- one adsorbed Mo atom on a (110)-oriented Cu substrate compressed by 3% along both in-plane directions: transition-state theory on RPBE with r²SCAN+rVV10's prefactor (remark: not checked against measurements; the adatom is metastable, as it's lower once it enters or rearranges the surface; the adatom is partly embedded, or the surface buckles under it; the prefactor is assumed, and may be tenfold off; only a scale, as the barrier is under 3 kT) kex per path, adatom ↔ surface atom (T = 25 °C) 9.2e+11 s⁻¹, kex per path, adatom ↔ surface atom (T = 100 °C) 1.4e+12 s⁻¹, kex per path, adatom ↔ surface atom (T = 250 °C) 2.3e+12 s⁻¹, kex per path, adatom ↔ surface atom (T = 400 °C) 3e+12 s⁻¹